- Y$_{6}$Al$_{3}$S$_{14}$ [P3, no. 143]: DFT (r2SCAN) Y 4d contribution to N(E$_{F}$) in states per eV per Y atom 0.053, Al 3p contribution to N(E$_{F}$) in states per eV per Al atom 0.010, S 3p contribution to N(E$_{F}$) in states per eV per S atom 0.44
- ScIr$_{2}$Si [Cmcm, no. 63]: DFT (r2SCAN) bulk modulus K 217 GPa
- CaLaBiFeO$_{6}$ [Pc, no. 7]: r2SCAN+U plasma energy 0.80 eV, rms electron group velocity at E$_{F}$ 2.30 ×10⁵ m/s, ρλ 181 ×10⁻¹⁶ Ω m², ω$_{p}$,min 0.75 eV, maximum plasma frequency 0.83 eV, best-axis ρλ 166 ×10⁻¹⁶ Ω m²
- Zr$_{5}$Pb$_{3}$Se [P6$_{3}$/mcm, no. 193]: DFT (r2SCAN) optical absorption per unit volume of a small spherical particle in water between 400 and 700 nm 12 μm²/μm³, optical absorption per unit volume of a small spherical particle in water between 700 and 1350 nm 5.5 μm²/μm³
- C$_{11}$H$_{12}$O$_{5}$ [P1, no. 1]: r2SCAN+rVV10 average atomic basin volume of carbon from Bader analysis 8.4 Å3, average atomic basin volume of hydrogen from Bader analysis 5.2 Å3, average atomic basin volume of oxygen from Bader analysis 16.0 Å3
- SrCa$_{2}$Ga$_{2}$Al$_{2}$ [R$\bar{3}$m, no. 166]: DFT (r2SCAN) shear modulus 25.9 GPa, E 61.2 GPa, ν 0.18, D$_{calc}$ 3.30 g/cm3, bulk modulus 24.2 GPa, universal elastic anisotropy (A$_{U}$) 3.0
- Nb$_{2}$V$_{2}$W$_{3}$ [C2/m, no. 12]: DFT (r2SCAN) real permittivity ε′ at 633 nm -2.7, optical dielectric constant (imaginary part, 633 nm) 25
- VPdAl2 [#123]: DFT (r2SCAN) CIE L* 80, CIE 1976 a* coordinate -2, CIELAB b* (+ yellow, − blue) 2, colour coordinate C* (CIELAB) 3